First-principles data

When a Ga atom (bonded to 4 O; 3.77 Å from the defect) at interstitial H (charge -1; as H on metal; nearest metals Ga at 1.6 Å, Ga at 2.5 Å, In at 2.7 Å, Ga at 3.2 Å and Ga at 3.8 Å) in amorphous InGaZnO4 of low density (5.24 g/cm³) is calculated with LAK on r2SCAN geometries (remark: such values missed their lab check; a learned potential made the glass; usually not the lowest form at this charge), the quadrupole coupling C_Q of ⁷¹Ga is 14.1 MHz.